DFT results

[rMS-RPBEl] W5AlN6 [P3m1]: atomic volume = 11.6 Å^3/atom
[DFT-r2SCAN] Cu2GaAlO2Se2 [C2]: atomic volume = 16.1 Å^3/atom
[DFT-PBEsol] CdIn2GeSbAs3 [Cm]: formation enthalpy = -0.08 eV/atom
[SevenNet-l3i5 (machine-learned potential)] ScLuO3 [P-6m2] (remark: without LO-TO splitting): top zone-centre optical mode = 720 cm-1